LAK ΔSCF on r2SCAN geometries run on amorphous In-Ga-Zn-O (In:Ga:Zn = 2:3:1), O atom (neighbours Ga at 1.88 Å (which has 4 O), In at 2.13 Å (5 O), In at 2.17 Å (6 O); 2.78 Å from the defect) at an O vacancy (charge +2; the missing O was bonded to 2 In, 1 Ga and 1 Zn; nearest metals In at 2.0 Å, Zn at 2.0 Å, In at 2.4 Å, Ga at 2.6 Å and Ga at 3.6 Å) (remark: not checked against measurements; a learned potential made the glass; without the cell's charged background, about 0.2 eV higher per unit of positive charge) finished: ΔE_B(O 1s) with respect to the pristine-film O average = -0.26 eV
PBEsol ΔSCF on r2SCAN geometries run on hexagonal La2O3 in P-3m1, Al on La's site next to interstitial H, charge -1, atom: O with 5 La at 2.41 to 2.87 Å, 3.6 Å from the defect (remark: such values missed their lab check) finished: O 1s core-level shift relative to the same site in the perfect crystal = -0.35 eV, O 1s binding energy minus its site-averaged value in the defect-free lattice = -0.61 eV
r2SCAN ΔSCF run on monoclinic ZrO2 in P21/c, Ca on Zr's site next to interstitial H, charge -1, atom: O with 3 Zr at 2.10 to 2.21 Å and 1 Ca at 2.29 Å, 2.3 Å from the defect (remark: such values missed their lab check) finished: O 1s core-level shift relative to the same site in the perfect crystal = -0.58 eV, O 1s binding energy minus its site-averaged value in the defect-free lattice = -0.36 eV, initial-state O 1s binding-energy shift with respect to the corresponding site in the pristine crystal = -0.61 eV, final-state contribution to the O 1s core-level shift relative to the same site in the perfect crystal = 0.03 eV
HSE06 ΔSCF on r2SCAN geometries run on non-crystalline Ga₂O₃, O atom (neighbours Ga at 1.85 Å (which has 4 O), Ga at 1.91 Å (5 O), Ga at 1.96 Å (5 O); 2.31 Å from the defect) at an O vacancy (charge +2; the missing O was bonded to 4 Ga; nearest metals Ga at 2.1 Å, Ga at 2.2 Å, Ga at 2.3 Å, Ga at 2.5 Å and Ga at 3.4 Å) (remark: not checked against measurements; a learned potential made the glass; without the cell's charged background, about 0.2 eV higher per unit of positive charge) finished: ΔE_B(O 1s) with respect to the pristine-film O average = 0.71 eV
r2SCAN ΔSCF run on TiN(111)/o-Hf₀.₅Zr₀.₅O₂/TiN(111) capacitor with 5.6 excess O atoms/nm², O atom (bonded to 2 Hf at 1.99 to 2.11 Å and 2 Zr at 2.14 to 2.82 Å; 3.3 Å from the defect's centre; 3.9 Å into the orthorhombic Hf0.5Zr0.5O2 from the electrode's outer plane that the polarization points towards) at N on O's site (1.5 Å outside the electrode's outer plane that the polarization points towards) in a stack (remark: atoms' shifts narrowly missed their lab check; one small model of the interface; the oxide has a head-to-head domain wall; the shift's zero is unsure by a few tenths of an eV) finished: ΔE_B(O 1s) relative to the mean defect-free o-Hf₀.₅Zr₀.₅O₂ line at 3–5.5 Å from the metal = -0.32 eV
HSE06 ΔSCF run on HfO2 on Si(001), O atom (bonded to 3 Hf at 2.01 to 2.25 Å; 0.4 Å from the defect's centre; 5.1 Å into the amorphous HfO2 from the interface) at an O vacancy (charge +2; 5.3 Å into the amorphous HfO2 from the interface) in a stack (remark: atoms' shifts narrowly missed their lab check; one small model of the interface; includes a wider rearrangement of the stack; atoms move off their sites; the defect has rebonded away from its first site; not converged with the cell's size) finished: O 1s chemical shift from the average binding energy in the bulk-like region of the amorphous HfO₂ in the absence of the defect = 0.48 eV
LAK ΔSCF on r2SCAN geometries run on a-Al₂O₃ between two Mo(110) contacts (6.2 extra O/nm²), O atom (bonded to 3 Al at 1.76 to 2.01 Å; 3.5 Å from the defect's centre; 3.5 Å into the amorphous Al2O3 from the electrode's outer plane) at La on Al's site (2.4 Å into the amorphous Al2O3 from the electrode's outer plane) in a stack (remark: atoms' shifts narrowly missed their lab check; one small model of the interface; the stack has a lower, rebuilt form) finished: ΔE_B(O 1s) relative to the same atom in the defect-free system = -0.35 eV
r2SCAN ΔSCF run on amorphous Ga-Zn oxide (Ga:Zn = 2:1), O atom (neighbours Ga at 1.82 Å (which has 4 O), Zn at 1.92 Å (4 O), Zn at 1.94 Å (5 O); 2.74 Å from the defect) at interstitial H (charge -1; as H on metal; nearest metals Ga at 1.6 Å, Ga at 2.7 Å, Zn at 2.8 Å, Zn at 3.0 Å and Ga at 3.0 Å) (remark: not checked against measurements; a learned potential made the glass; usually not the lowest form at this charge; includes a lasting rearrangement of the glass; without the cell's charged background, about 0.2 eV higher per unit of positive charge) finished: ΔE_B(O 1s) with respect to the pristine-film O average = -0.88 eV
r2SCAN ΔSCF run on amorphous In-Zn oxide (In:Zn = 1:2), O atom (neighbours Zn at 1.99 Å (which has 4 O), Zn at 2.07 Å (4 O), In at 2.10 Å (5 O), In at 2.11 Å (5 O)), defect-free, quenched sample 6 (remark: not checked against measurements; a learned potential made the glass) finished: ΔE_B(O 1s) with respect to the pristine-film O average = 0.27 eV
r2SCAN ΔSCF run on amorphous In-Ga-Zn-O (In:Ga:Zn = 1:2:1), O atom (neighbours Ga at 1.89 Å (which has 4 O), Ga at 1.93 Å (4 O), Zn at 2.04 Å (4 O), Zn at 2.12 Å (4 O); 2.56 Å from the defect) at an O vacancy holding one H (charge +1; as H on metal; the missing O was bonded to 2 Ga and 1 Zn; nearest metals Ga at 1.7 Å, Zn at 2.2 Å, Ga at 2.9 Å, Ga at 3.0 Å and Zn at 3.3 Å) (remark: not checked against measurements; a learned potential made the glass; includes a lasting rearrangement of the glass; without the cell's charged background, about 0.2 eV higher per unit of positive charge) finished: ΔE_B(O 1s) with respect to the pristine-film O average = 1.13 eV
r2SCAN ΔSCF on HSE06 geometries run on amorphous Al2O3 on amorphous InGaZnO4, O atom (bonded to 1 Zn at 1.94 Å, 1 Ga at 1.99 Å and 1 In at 2.10 Å; 2.8 Å from the defect's centre; 6.6 Å into the amorphous InGaZnO4 from the other interface) at an O vacancy with added 2 H (charge +4; 6.3 Å into the amorphous InGaZnO4 from the interface) in a stack (remark: atoms' shifts narrowly missed their lab check; one small model of the interface; includes a wider rearrangement of the stack; an unsure alignment; the passivant doesn't stay bonded at the defect) finished: ΔE_B(O 1s) relative to the same atom in the defect-free system = 1.12 eV
PBEsol ΔSCF on r2SCAN+rVV10 geometries run on HfO₂(1̄11) (monoclinic, hydroxylated, 2.3 terminal OH nm⁻² + 2.3 bridging OH nm⁻²), O atom (in C6H14O3V; bonded to C and V, and to Hf of the surface; one of 2 alike) of the adsorbed product of the step O-H* + VO(OiPr)3 → O-VO(OiPr)2* + iPrOH, adsorbate coverage of 0.76 per nm² (remark: not checked against measurements; the product may have lower forms) finished: core-level O 1s binding-energy shift (relative to O bonded to C and V in gaseous VO(OiPr)3) = -0.16 eV
HSE06 ΔSCF run on a-ZrO₂/a-Al₂O₃ stack, O atom (bonded to 3 Zr at 2.02 to 2.12 Å; 2.7 Å from the defect's centre; 4.3 Å into the amorphous ZrO2 from the interface) at an O vacancy (charge +1; spin moment 1 μB; 5.6 Å into the amorphous ZrO2 from the interface) in a stack (remark: atoms' shifts narrowly missed their lab check; one small model of the interface; the mean of any spin-split line; includes a wider rearrangement of the stack) finished: O 1s chemical shift from the average binding energy in the bulk-like region of the amorphous ZrO₂ in the absence of the defect = -0.12 eV
PBEsol ΔSCF on r2SCAN geometries run on HfZrO₄ (hafnium zirconium oxide) in No. 7, La_Zr–Sr_Hf, polar orthorhombic phase, Hf and Zr in alternate (001) planes, charge -1, atom: O with 1 O at 1.49 Å, 1 Hf at 2.10 Å, 1 Sr at 2.40 Å, 1 La at 2.53 Å and 1 Zr at 2.56 Å, 2.4 Å from the defect (remark: such values missed their lab check; less sure, as charge may have moved towards the hole) finished: O 1s core-level shift relative to the same site in the perfect crystal = 2.42 eV, O 1s binding energy minus its site-averaged value in the defect-free lattice = 2.19 eV
r2SCAN ΔSCF on HSE06 geometries run on a-Al₂O₃/a-InGa₃Zn₂O₈ stack, O atom (bonded to 1 O at 1.48 Å and 2 In at 2.07 to 2.44 Å; 2.8 Å from the defect's centre; 5.8 Å into the amorphous InGa3Zn2O8 from the other interface) at interstitial O (charge 0; 6.4 Å into the amorphous InGa3Zn2O8 from the interface) in a stack (remark: atoms' shifts narrowly missed their lab check; one small model of the interface; includes a wider rearrangement of the stack; atoms move off their sites; a final state kept from drawing electrons into an empty level) finished: ΔE_B(O 1s) relative to the same atom in the defect-free system = 1.48 eV
LAK ΔSCF on r2SCAN geometries run on amorphous In-Ga-Zn-O (In:Ga:Zn = 5:1:6), O atom (neighbours Zn at 1.86 Å (which has 3 O), In at 2.07 Å (4 O), In at 2.11 Å (5 O); 2.5 Å from the defect) at an O vacancy holding one H (charge +1; as H on metal; the missing O was bonded to 3 In and 1 Ga; nearest metals Ga at 1.7 Å, In at 2.4 Å, In at 2.4 Å, In at 2.8 Å and Zn at 3.5 Å) (remark: not checked against measurements; a learned potential made the glass; without the cell's charged background, about 0.2 eV higher per unit of positive charge) finished: ΔE_B(O 1s) with respect to the pristine-film O average = 0.11 eV
LAK ΔSCF on r2SCAN geometries run on amorphous indium zinc oxide with an atomic In:Zn ratio of 1:5, O atom (neighbours Zn at 1.95 Å (which has 4 O), Zn at 1.96 Å (4 O), Zn at 1.96 Å (4 O), Zn at 2.01 Å (4 O)), undefected host, quenched structure no. 4 (remark: not checked against measurements; a learned potential made the glass) finished: ΔE_B(O 1s) with respect to the pristine-film O average = 0.20 eV
HSE06 ΔSCF on r2SCAN geometries run on non-crystalline In₂O₃, O atom (neighbours In at 2.15 Å (which has 5 O), In at 2.16 Å (6 O), In at 2.25 Å (4 O), In at 2.34 Å (5 O); 2.33 Å from the defect) at an O vacancy (charge 0; the missing O was bonded to 4 In; nearest metals In at 1.7 Å, In at 2.2 Å, In at 2.3 Å, In at 2.6 Å and In at 3.8 Å) (remark: not checked against measurements; a learned potential made the glass; it may ionize in a larger cell; includes a lasting rearrangement of the glass) finished: ΔE_B(O 1s) with respect to the pristine-film O average = 0.13 eV
PBEsol ΔSCF on r2SCAN+rVV10 geometries run on (111) surface of TiN with a full NH overlayer where the next nitrogen layer would lie, O atom (bonded to Ti of the surface) of adsorbed atomic O, adsorbate coverage of 1.08 per nm² (remark: not checked against measurements; an idealized termination; a bond of the surface opens) finished: O 1s BE shift from O with 2 bonded H neighbors in H₂O vapor (WF of the adsorbate-free surface added) = -8.19 eV
LAK ΔSCF on r2SCAN geometries run on amorphous In-Ga oxide (In:Ga = 1:5), O atom (neighbours Ga at 1.75 Å (which has 4 O), Ga at 1.76 Å (4 O); 1.56 Å from the defect) at an O vacancy (charge +2; the missing O was bonded to 2 Ga; nearest metals Ga at 2.7 Å, Ga at 2.7 Å, Ga at 2.9 Å, Ga at 2.9 Å and Ga at 3.4 Å) (remark: not checked against measurements; a learned potential made the glass; includes a lasting rearrangement of the glass; without the cell's charged background, about 0.2 eV higher per unit of positive charge) finished: ΔE_B(O 1s) with respect to the pristine-film O average = -0.85 eV
r2SCAN ΔSCF run on amorphous indium gallium oxide with an atomic In:Ga ratio of 3:1, O atom (neighbours Ga at 1.91 Å (which has 4 O), In at 2.21 Å (6 O), In at 2.21 Å (5 O), In at 2.25 Å (5 O)), undefected host, quenched structure no. 8 (remark: not checked against measurements; a learned potential made the glass) finished: ΔE_B(O 1s) with respect to the pristine-film O average = 0.59 eV
HSE06 ΔSCF on r2SCAN+rVV10 geometries run on clean MgO(100) surface, O atom (bonded to C; O-C 1.15 Å) of intact adsorbed Mo(CO)6, adsorbate coverage of 0.71 per nm² (remark: not checked against measurements; a bond of the surface opens) finished: core-level O 1s binding-energy shift relative to O bonded to C in gaseous hexacarbonylmolybdenum = -2.50 eV
LAK ΔSCF on r2SCAN geometries run on monoclinic ZrO2(010) between TiN(001) electrodes with 5.5 more O per nm², O atom (bonded to 2 Ti at 1.94 to 2.07 Å and 1 Zr at 2.01 Å; 2.7 Å from the defect's centre; 1.7 Å into the monoclinic ZrO2(010) from the electrode's outer plane) at F on O's site (2.0 Å into the monoclinic ZrO2(010) from the electrode's outer plane) in a stack (remark: atoms' shifts narrowly missed their lab check; one small model of the interface; the shift's zero is unsure by a few tenths of an eV) finished: O 1s core-level binding-energy shift ΔE_B from the mean peak position 3 to 5.5 Å from the metal in monoclinic ZrO₂(010) with the defect absent = -0.68 eV
PBEsol ΔSCF on HSE06 geometries run on amorphous Al₂O₃ film on bixbyite-phase In₂O₃(001), O atom (bonded to 3 Al at 1.82 to 1.97 Å; 3.2 Å from the defect's centre; 2.3 Å into the amorphous Al2O3 from the interface) at an O vacancy with added Cl (charge +1; 2.1 Å into the amorphous Al2O3 from the interface) in a stack (remark: atoms' shifts narrowly missed their lab check; one small model of the interface; includes a wider rearrangement of the stack; includes this model's interface dipole) finished: core-level O 1s binding-energy shift (relative to the mean line inside the bixbyite In2O3 without the defect) = 1.01 eV, initial-state part of the O 1s shift (relative to the mean line inside the bixbyite In2O3 without the defect) = -0.12 eV, final-state (screening) part of the O 1s shift (relative to the mean line inside the bixbyite In2O3 without the defect) = 1.13 eV